First-principles data

NH2/NH-terminated a-Si3N4 (4.3 NH2 nm⁻², 4.3 NH nm⁻²), etch step (*N)SiF3 + HF(g) + H2O(g) → *NH + H2O(g) + SiF4(g) (HF breaking the last Si-N back bond, with H2O as the proton's relay; once the site has reacted with 2 HF), reaction site: Si, initial bonds to F: 1.58, 1.58 and 1.58 Å, to N: 1.67 Å, bond broken: 1.67 Å, cell area: 1.16 nm²
functional: r2SCAN+rVV10
remark: its edge-sharing tetrahedra may be unusually reactive; one patch of a glass that a learned potential made; one site of one small amorphous model; the surface is metastable, as it has a lower form
zero-point energy correction to the reaction energy from separated reactants to separated products: 0.08 eV

tetragonal TiSrO3, defect pair of oxygen-site fluorine and titanium-site magnesium (FO–MgTi), charge 0, spin 1/2, on the O site with 4 Sr and 2 Ti at a mean 2.49 Å, about C1 symmetry, nucleus: Sr with 11 O at 2.61 to 2.92 Å and 1 F at 2.97 Å, 2.72 Å from the atom with the most spin
functional: r2SCAN on HSE06 geometries
remark: this charge is never the stable one; some of the distortion may be the host's own; the isotropic part lacks core polarization
isotropic HFC of ⁸⁷Sr: 3.78 MHz
dipolar hyperfine coupling constant T of ⁸⁷Sr (A∥ = a_iso + 2T): -0.28 MHz

amorphous In-Zn oxide (In:Zn = 5:1), O atom (bonded to 3 In and 1 Zn; 2.91 Å from the defect) at interstitial H (charge +1; as a hydroxyl; nearest metals Zn at 2.4 Å, In at 2.6 Å, Zn at 2.7 Å, In at 2.7 Å and In at 2.8 Å)
functional: r2SCAN
remark: not checked against measurements; a learned potential made the glass; without the cell's charged background, about 0.2 eV higher per unit of positive charge; with the core hole its sign may differ
O 1s BE shift (initial state only) vs. mean O BE of the defect-free film: 0.35 eV
initial-state oxygen 1s core-electron binding energy minus that of the same atom without the defect: 0.01 eV

SiHCl2 adsorbed on Ni/Si-terminated NiSi(111) precovered with 1.3 iPr-amd per nm², 1.54 nm² cell, iPr-amd: N,N'-diisopropylacetamidinate
functional: rev-vdW-DF2
net atoms-in-molecules (AIM) charge of the adsorbate: -0.35 e
Δφ on adsorption: 0.25 eV
highest adsorbate normal-mode frequency (harmonic approximation): 2125 cm⁻¹

gas-phase dissociation YCl3(NMe3)⁻ → YCl2(NMe3) + Cl⁻
functional: ωB97M-V//ωB97X-D3(BJ)
remark: not checked against measurements
ΔE of dissociation at 0 K: 2.47 eV

amorphous In-Zn mixed oxide with a molar In-to-Zn ratio of 1:3, O atom (neighbours Zn at 2.00 Å (which has 4 O), Zn at 2.00 Å (4 O), Zn at 2.09 Å (4 O), In at 2.16 Å (5 O); 3.21 Å from the defect) at an O vacancy (charge 0; the missing O was bonded to 2 In and 2 Zn; nearest metals In at 1.5 Å, In at 2.0 Å, Zn at 2.5 Å, Zn at 2.9 Å and Zn at 3.0 Å)
functional: LAK ΔSCF on r2SCAN geometries
remark: not checked against measurements; a learned potential made the glass; includes a lasting rearrangement of the glass
XPS chemical shift ΔEb of the O 1s level relative to its mean in the defect-free film: 0.83 eV

orthorhombic TiSi2 (space group Fddd, No. 70), phosphorus interstitial defect (P_i), another low-energy configuration, substitutional P on the Si sublattice with the ejected Si left off-lattice, P with 5 Ti and 8 Si neighbors and 0.04 Å from the closest Si site of the perfect crystal
functional: PBEsol on rescaled r2SCAN geometries
remark: not checked against measurements; the lowest interstitial has a host atom off its site, which may take a high barrier to reach
E − E_ref (no ZPE, ref. = most stable site in r2SCAN, with P adjacent to 5 Ti + 9 Si and host Si moved off-lattice): 0.01 eV

monoclinic HfO2, defect pair of hafnium-site magnesium and hafnium-site yttrium (MgHf–YHf), most stable geometry for each charge state
functional: DD-r2SCAN
remark: its two charges lie on unlike sites or axes; not checked against measurements
E(0/-) - E_VBM: 1.42 eV
shift per unit pressure of the (0/-1) defect level measured from the valence band edge, ET − EV: 5 meV/GPa
d[EC − ε(0/-1)]/dP: 3 meV/GPa

gaseous Zr(OMe)4(NHMe2), name: (dimethylamine)tetramethoxozirconium
functional: binary-encounter-Bethe (BEB) theory on G0W0 levels//ωB97X-D3(BJ)
remark: not checked against measurements
maximum total electron ionization cross section σ_max: 34.2 Å²
electron kinetic energy at the ionisation cross-section peak (E_peak): 79 eV

AlN, defect pair of aluminum-site germanium and an aluminum vacancy defect (GeAl–VAl), charge -1, spin 1/2, about Cs symmetry, nucleus: Al with 4 N at 1.87 to 1.91 Å, 1.87 Å from the atom with the most spin
functional: HSE06
remark: the isotropic part lacks core polarization
isotropic component of the aluminum-27 hyperfine interaction: -28.8 MHz
²⁷Al dipolar hyperfine coupling b (A∥ = a_iso + 2b): 1.02 MHz

interstitial O near the a-Al2O3/a-InGa3Zn2O8 interface, 1.9 Å into the amorphous InGa3Zn2O8 from interface 1, bonded to 2 Ga + 1 Zn at charge +1, bonded to 1 Ga + 1 In + 1 Zn at charge -2, Fermi level at the VBM of amorphous InGa3Zn2O8, against O2 molecules
functional: HISS
remark: one site in one model; includes a wider rearrangement of the stack; the defect moves or rebonds away from this site; not converged with the cell's size; not checked against measurements
formation energy of the defect with charge q = -2: 5.44 eV

perovskite CaTiO3 with 1 K for Ca and 1 Ta for Ti in 8 formula units, one quasi-random cell, stress-free, space group P1, pseudocubic axes a ≤ b ≤ c
functional: PBEsol on r2SCAN+rVV10 geometries
remark: not checked against measurements
site-averaged aa component of the O Born effective charge tensor: -3.12 e
mean Born effective charge Z*bb of O: -3.05 e
mean oxygen Born dynamical charge along c: -3.08 e

Cl-adsorbed Pd(100) (θ = 9.9 Cl/nm², initially adsorbate-free surface), reaction 1/2 Cl2(g) → Cl(surface), 1.21 nm² supercell
functional: RPBE//r2SCAN+rVV10
remark: r2SCAN+rVV10 missed its lab check; its electronic state is in doubt; r2SCAN+rVV10's magnetism here may be an artefact
average reaction energy from zero to this coverage: -0.79 eV
ΔEr averaged over the coverage interval starting at 6.6 nm⁻² and ending at this coverage: 0.02 eV

SiH2I2(ads) → SiHI2(ads) + H(ads) on Si-terminated NbSi2(10-12), N(CH3)2-precovered at 3.9 nm⁻², supercell area of 1.53 nm²
functional: harmonic transition-state theory on rev-vdW-DF2
remark: this method missed its lab check on clean surfaces' barriers; an adsorbed state may be short-lived; it may split as it lands; the surface itself rearranges; the layer rearranges into a higher form than its reference, and a lower one may exist; only an estimate, as no saddle converged
log₁₀ of the forward rate constant kf (s⁻¹) at 200 °C: 7.1
log₁₀ of the forward rate constant kf (s⁻¹) at 300 °C: 8.0
log₁₀ of the forward rate constant kf (s⁻¹) at 400 °C: 8.6

SiCl(CH3)3 + PH3 → CH3Si(CH3)2PH2 + HCl protolysis transition state in the gas phase, singlet pathway, elementary step 2 of 2
functional: ωB97X-D3(BJ)
unsigned imaginary frequency νi: 634 cm⁻¹
r_Cl–P (extra reactant–reactant bond): 2.97 Å
Cl-P Mayer bond order (extra bond between the reactants): 0.19
Hirshfeld charge of the first reactant fragment: -0.31 e

cyclo[C(CCH2)CHCHCHCH] adsorbed on Co/Si-terminated CoSi2(110)
functional: RPBE//rev-vdW-DF2
remark: the same calculation in rev-vdW-DF2 missed its lab check
adsorbate binding energy (negative = attractive): -1.23 eV
formation energy relative to CH4(g) and H2(g): 9.61 eV

zircon-type HfSiO4, hafnium-site manganese (MnHf), charge +1, spin 2, about Cs symmetry, nucleus: O with 1 Si at 1.64 Å, 1 Mn at 1.89 Å and 1 Hf at 2.19 Å, 1.89 Å from the atom with the most spin, mean of 2 alike
functional: DD-PBE0 on HSE06 geometries
remark: the ground state is unsure; the sign means little, as η is near 1
CQ(¹⁷O): 5.77 MHz

m-ZrO2, zirconium-site vanadium, charge -2, spin 3/2, about C1 symmetry, nucleus: V with 6 O at 2.05 to 2.30 Å, part of the defect and with the most spin
functional: HSE06
remark: not checked against measurements
vanadium-51 quadrupolar coupling CQ: 1.11 MHz
quadrupolar asymmetry parameter ηQ: 0.60

(CH3)2NNH2* → CH3N(CH2)NH2* + H* on Rh(111) precovered with 3.0 CH2CHCH2/nm², supercell area of 1.01 nm²
functional: rev-vdW-DF2
remark: this method missed its lab check on clean surfaces' barriers; the barrier may be too high, as the path starts above the reactants' lowest state; the layer rearranges into a higher form than its reference, and a lower one may exist
forward activation barrier from the adsorbed reactant: 0.94 eV
transition-state energy relative to that on the clean surface, both referenced to the gas phase: 1.00 eV

H loss from SiH2Cl2* to give SiHCl2* and H* on the Si-terminated (10-12) facet of TaSi2 already carrying 6.5 I adatoms per nm², supercell area of 1.53 nm²
functional: rev-vdW-DF2
remark: this method missed its lab check on clean surfaces' barriers; the barrier may be too high, as the path starts above the reactants' lowest state; the layer rearranges into a higher form than its reference, and a lower one may exist; the search may have missed a lower arrangement of the layer; it binds differently on the clean surface
transition-state energy relative to that on the clean surface, both referenced to the gas phase: 3.16 eV

monoclinic Al7GaN8 (space group Cm, No. 8), aluminum-site rhenium (ReAl), ordered compound, not a random alloy, Wyckoff site 4b, 4 × N at d_avg = 1.89 Å
functional: G0W0@r2SCAN + r2SCAN relaxation energies
remark: spin-orbit coupling matters here, and is left out; less sure for a partly filled d or f shell; the host's gap may be too narrow; not converged with the cell's size; not checked against measurements
E(+/0) - E_VBM: 3.56 eV

Si dangling bond (backed by two N and one O) with Al in place of the Si near the interface of SiO2 on Si3N4, depth in a-Si3N4 = 0.7 Å, relative to interface 2
functional: HSE06
remark: one site in one model
M_tot (spin) for charge state -2: 0.00 μB
closest-neighbor bond length of the Al atom, to N, charge state -2: 1.867 Å
IAO partial charge on Al (charge state -2): 0.31 e

Cu substituted at Co sites of the B20 CoSi(001)/WC-type TaN(0001) coincidence interface, Ta-terminated on the TaN side, A = 1.54 nm² per solute, coincidence lattice of 8:21 surface meshes, azimuthal rotation 0°, TaN strained by -0.5% and -1.5%
functional: r2SCAN
remark: this method missed its lab check; an idealized interface, with no sites tried inside the TaN; r2SCAN probably overstates its magnetism; the host has moments that may be an artifact; the interface was relaxed in a higher electronic state; the conductor would break within itself first
Rice-Wang change in work of separation per solute atom, solute on the TaN fracture surface (negative if embrittling): 0.62 eV
ΔW_sep (solute on the TaN fracture surface): 0.06 J/m²

hexafluorobutadiene adsorbed on W(110), with half a layer of O in threefold hollows (2×1), not dissociated, surface concentration 0.88E14 cm-2
functional: r2SCAN+rVV10
closest bonding distance of adsorbate F to surface W: 2.43 Å
closest bonding distance of adsorbate C to surface W: 2.21 Å
largest change in C–C bond distance upon adsorption: 0.182 Å
largest Δd(C-F) on adsorption: 0.143 Å

amorphous In-Zn mixed oxide with a molar In-to-Zn ratio of 1:5, O atom (bonded to 4 Zn; 1.57 Å from the defect) at interstitial H (charge +1; as a hydroxyl; nearest metals Zn at 2.2 Å, Zn at 2.3 Å, Zn at 2.4 Å, Zn at 2.5 Å and Zn at 2.6 Å)
functional: r2SCAN
remark: such values missed their lab check; a learned potential made the glass
electric quadrupole coupling constant C_Q of the O-17 nucleus: 1.50 MHz
ηQ: 0.44

γ-InSe (R3m) with Zn on 3.12% of the In sites (5.3×10²⁰ cm⁻³), bulk layered crystal, periodic array of neutral dopants, site beside 3 Se and 1 In (in its layer's lower half, along z), at the undoped r2SCAN+rVV10 lattice, site symmetry 3m, no spin-orbit coupling
functional: TASK on r2SCAN+rVV10 geometries
remark: not checked against measurements; another form is close in energy, and other methods may prefer it
Fermi-surface band velocity as a fraction of the undoped band's, corrected for folding by the dopant superlattice: 0.97
spectral weight retained by the unfolded band at EF: 79 %
Zn-derived fraction of the band at the Fermi level EF: 3.8 %
contribution of the replaced host atom to the band at the Fermi surface before doping: 0.9 %

alpha-quartz SiO2 (space group P3221), C on O's site next to F on O's site, net spin 1 μB at charge 0 and 0 μB at charge -1
functional: DD-r2SCAN
remark: such values missed their lab check
relaxation energy in charge state 0, from the equilibrium geometry of charge state -1: 1.24 eV
Huang–Rhys factor in charge state 0, starting from the geometry of charge state -1: 20
effective phonon frequency ħΩ for charge state 0 in the 0/-1 configuration coordinate diagram: 53 meV
relaxation energy in charge state -1, from the equilibrium geometry of charge state 0: 1.25 eV
Huang–Rhys factor in charge state -1, starting from the geometry of charge state 0: 19
effective phonon frequency ħΩ for charge state -1 in the 0/-1 configuration coordinate diagram: 56 meV

4H-SiC (space group P63mc), C on Si's site next to N on C's site, in its lowest form at each charge
functional: HSE06
remark: not checked against measurements
minimum principal component of the elastic dipole tensor for q = 0 (positive = expansive): -19.4 eV
middle principal value of the elastic dipole tensor Pij at q = 0 (positive = expands the crystal): -17.3 eV
largest principal value of the elastic dipole tensor in charge state 0 (positive for lattice expansion): 4.2 eV

aniline adsorbed on Ge(111), with one H on each top Ge atom, not dissociated, surface concentration 0.80E14 cm-2
functional: r2SCAN+rVV10
energy cost of deforming the surface to its adsorbed geometry: 0.01 eV
E(adsorbate in adsorbed geometry) − E(relaxed free adsorbate): 0.00 eV
adsorbate-surface interaction energy E_int at the adsorbed geometry: -0.41 eV
nonlocal correlation contribution to the adsorption energy (dispersion): -0.28 eV

amorphous In2O3, In atom (with a share of the trapped electrons; neighbours O at 2.15, 2.20, 2.22, 2.32 and 2.48 Å; nearest metal In at 2.82 Å; 3.98 Å from the defect) at interstitial H (charge -1; as a hydroxyl; nearest metals In at 2.5 Å, In at 2.6 Å, In at 2.7 Å, In at 2.8 Å and In at 2.9 Å)
functional: HSE06 on r2SCAN geometries
remark: such values missed their lab check, which had only other elements; a learned potential made the glass; it may ionize in a larger cell; metals trap two of the electrons, and in HSE06 such forms are almost never as stable as charge +1; includes a lasting rearrangement of the glass
¹¹⁵In quadrupolar coupling constant C_Q: 311 MHz
ηQ: 0.76

rutile GeO2 (space group P4_2/mnm, No. 136), defect pair of germanium-site arsenic and germanium-site arsenic (AsGe–AsGe), charge 0, atom: O with 2 As at 1.77 to 2.14 Å and 1 Ge at 1.89 Å, 1.8 Å from the defect
functional: HSE06 ΔSCF on r2SCAN geometries
remark: such values missed their lab check
O 1s XPS chemical shift relative to the defect-free host: -0.54 eV

amorphous Ga-Zn mixed oxide with a molar Ga-to-Zn ratio of 1:5, Ga atom (bonded to 4 O; 3.38 Å from the defect) at an O vacancy holding two H (charge 0; as two H on metals; the missing O was bonded to 2 Ga and 1 Zn; nearest metals Ga at 1.8 Å, Zn at 2.0 Å, Ga at 2.8 Å, Zn at 3.2 Å and Zn at 3.3 Å)
functional: HSE06 on r2SCAN geometries
remark: such values missed their lab check; a learned potential made the glass; includes a lasting rearrangement of the glass
C_Q(⁷¹Ga): 9.4 MHz